Q: What does PBEsol ΔSCF on r²SCAN+rVV10 geometries give for a surface Al atom (bonded to 3 N and F; 1.8 Å below the adsorbate-free surface's top heavy atom; Al-N 1.86 to 1.92 Å, Al-F 1.92 Å; one of 2 alike) beside reacted HCl (split into Cl (on Al) and H (on F)) on AlN(0001) with 75% F coverage relative to the top-layer Al sites (adsorbed at a surface density of 1.00 × 10¹⁴ per cm²) (remark: its lab check passed, but had no case like this; the slab has an unscreened polarization field; the slab's own field lowers the top's lines by roughly 0.55 eV against the substrate's; its calibration, in a metal, may not carry over; other products may be lower)?
A: The Al 2p3/2 binding energy (referenced to the vacuum level of the adsorbate-free surface, calibrated to one measured line) is 80.74 eV.

Task: estimate the RPBE ΔSCF on r²SCAN+rVV10 geometries result for an Al atom (in CH3AlCl; bonded to C and Cl, and to 2 Ru of the surface) of reacted AlMeCl2 (split into CH3AlCl (on Ru) and Cl (on Al and Ru)) on pristine RuAl (110) facet (adsorbed at a surface density of 1.00 × 10¹⁴ per cm²) (remark: its lab check passed, but had no case like this; its calibration, in a metal, may not carry over; other products may be lower).
Answer: binding energy Eb of the aluminum 2p3/2 level with respect to the Fermi energy after calibration to one experimental line 72.88 eV

Task: estimate the PBEsol ΔSCF on r²SCAN+rVV10 geometries result for an Al atom (in C2H6Al; bonded to 2 C, and to O and F of the surface) of reacted AlMe3 (split into C2H6Al (on F and O) and CH3 (on Si)) on a-SiO2 (4.1 F/nm²) (adsorbed at a surface density of 0.69 × 10¹⁴ per cm²) (remark: its lab check passed, but had no case like this; one small patch, and a learned potential made the glass; the surface is metastable, as it has a lower form; its calibration, in a metal, may not carry over; other products may be lower).
Answer: Al 2p3/2 binding energy (referenced to the vacuum level of the adsorbate-free surface, calibrated to one measured line) 79.74 eV

Q: What does HSE06 ΔSCF on r²SCAN+rVV10 geometries give for a surface Al atom (bonded to 3 O, and to As of the adsorbate; 0.2 Å above the adsorbate-free surface's top heavy atom) beside intact adsorbed AsH3 on bare α-Al2O3 (0001) substrate (adsorbed at a surface density of 0.73 × 10¹⁴ per cm²) (remark: its lab check passed, but had no case like this; its calibration, in a metal, may not carry over)?
A: The Al 2p3/2 binding energy (referenced to the vacuum level of the adsorbate-free surface, calibrated to one measured line) is 78.44 eV.

Q: What does RPBE ΔSCF on r²SCAN+rVV10 geometries give for a surface Al atom (bonded to 6 Ni and 4 Al, and to O of the adsorbate; 0.1 Å above the adsorbate-free surface's top heavy atom; one of 2 alike) beside intact adsorbed W(CO)6 on pristine NiAl (110) facet (adsorbed at a surface density of 1.08 × 10¹⁴ per cm²) (remark: its lab check passed, but had no case like this; its calibration, in a metal, may not carry over; at best metastable, as a reacted form is lower)?
A: The binding energy Eb of the aluminum 2p3/2 level with respect to the Fermi energy after calibration to one experimental line is 73.02 eV.

Task: estimate the RPBE ΔSCF on r²SCAN+rVV10 geometries result for an Al atom (bonded to F and 2 C) of gaseous fluorodimethylaluminium (AlMe2F) (isolated molecule) (remark: its lab check passed, but lacked some of these elements; its calibration, in a metal, may not carry over).
Answer: Al 2p3/2 core-electron binding energy (CEBE) relative to vacuum after calibration to a single measured line 80.37 eV

Q: What does RPBE ΔSCF on r²SCAN+rVV10 geometries give for an Al atom (bonded to 2 C and Cl, and to 3 Ir of the surface) of intact adsorbed AlMe2Cl on pristine Ir(111) (adsorbed at a surface density of 0.98 × 10¹⁴ per cm²) (remark: its lab check passed, but had no case like this; partly dissociated, with a bond stretched by over 18%; its calibration, in a metal, may not carry over)?
A: The binding energy Eb of the aluminum 2p3/2 level with respect to the Fermi energy after calibration to one experimental line is 72.94 eV.

Q: What does PBEsol ΔSCF on r²SCAN+rVV10 geometries give for an Al atom (in C4H10Al; bonded to 2 C, and to 2 O of the surface) of reacted AlEt3 (split into C4H10Al (on O) and C2H5 (on Ga)) on amorphous InGaZnO4 with 6.9 OH per nm² (coverage 0.86 per nm²) (remark: its lab check passed, but had no case like this; one small patch, and a learned potential made the glass; the surface is metastable, as it has a lower form; its calibration, in a metal, may not carry over; other products may be lower)?
A: The Al 2p3/2 binding energy (referenced to the vacuum level of the adsorbate-free surface, calibrated to one measured line) is 77.70 eV.

Q: What does PBEsol ΔSCF on r²SCAN+rVV10 geometries give for an Al atom (bonded to 3 I) of gaseous aluminium triiodide (AlI3) (isolated gas-phase molecule) (remark: its lab check passed, but lacked some of these elements; its calibration, in a metal, may not carry over)?
A: The Al 2p3/2 core-electron binding energy (CEBE) relative to vacuum after calibration to a single measured line is 81.50 eV.

Task: estimate the r²SCAN ΔSCF on r²SCAN+rVV10 geometries result for an Al atom (bonded to 2 C and Cl, and to N of the surface) of intact adsorbed AlMe2Cl on NH2- and H-passivated Si(100)-2×1 (one of each per dimer, NH2 lining one side of the row and H the other) (adsorbed at a surface density of 0.85 × 10¹⁴ per cm²) (remark: its lab check passed, but had no case like this; its calibration, in a metal, may not carry over).
Answer: Al 2p3/2 binding energy (referenced to the vacuum level of the adsorbate-free surface, calibrated to one measured line) 77.35 eV

Task: estimate the RPBE ΔSCF on r²SCAN+rVV10 geometries result for a surface Al atom (bonded to 6 Al, and to Cl of the adsorbate; 0.3 Å above the adsorbate-free surface's top heavy atom) beside the adsorbed product of the step MoO2Cl2 → MoO2Cl* + Cl* on pristine Al(111) (adsorbed at a surface density of 0.91 × 10¹⁴ per cm²) (remark: its lab check passed, but had no case like this; not fully relaxed in its magnetic state; the product may have lower forms).
Answer: binding energy Eb of the aluminum 2p3/2 level with respect to the Fermi energy after calibration to one experimental line 73.09 eV and Al 2p3/2 binding energy shift relative to the substrate peak 0.44 eV